Simulation summary

DFT (r2SCAN) predicts that tetragonal potassium thallium magnesium fluoride KTlMgF4 [I4mm] has a calculated minimum direct band gap with spin-orbit coupling of 4.18 eV. r²SCAN+rVV10 predicts that monoclinic cesium potassium thallium chloride Cs2KTl3Cl6 [C2/m] has a calculated minimum direct band gap with spin-orbit coupling of 3.85 eV. DFT (r2SCAN) predicts that monoclinic lithium actinium magnesium selenide LiAcMgSe3 [P21/m] has a calculated minimum direct band gap with spin-orbit coupling of 2.05 eV. r²SCAN+rVV10 predicts that Ga2Te2S [Cc] has a calculated minimum direct band gap with spin-orbit coupling of 0.65 eV. r²SCAN+rVV10 gives RbInSn2Cl6 [C2/c] a calculated minimum direct band gap with spin-orbit coupling of 2.56 eV. r²SCAN+rVV10 predicts that tetragonal potassium gallium aluminum telluride K2GaAlTe4 [I-4] has a calculated minimum direct band gap with spin-orbit coupling of 2.10 eV. r²SCAN+rVV10 predicts that Pb3WO6 [P21/c] has a calculated minimum direct band gap with spin-orbit coupling of 2.27 eV. r²SCAN+rVV10 predicts that orthorhombic Bi5O7I [Ibca] has a calculated minimum direct band gap with spin-orbit coupling of 2.64 eV. DFT (r2SCAN) gives monoclinic SnP2O6 [C2/c] a calculated minimum direct band gap with spin-orbit coupling of 3.59 eV. r²SCAN+rVV10 predicts that monoclinic barium cadmium bismuth phosphide Ba2CdBiP [P21/m] has a calculated minimum direct band gap with spin-orbit coupling of 0.56 eV. r²SCAN+rVV10 predicts that orthorhombic potassium thallium silver chloride KTl2AgCl4 [Imma] has a calculated minimum direct band gap with spin-orbit coupling of 2.92 eV. r²SCAN+rVV10 predicts that orthorhombic SbClF10 [Pbcm] has a calculated minimum direct band gap with spin-orbit coupling of 3.46 eV.